First-principles data

| Crystal | Symmetry | Functional | Mean atomic volume [Å^3/atom] |
|---|---|---|---|
| monoclinic Cs₂InCuO₂ | C2/m, #12 | GGA-PBEsol | 30.3 |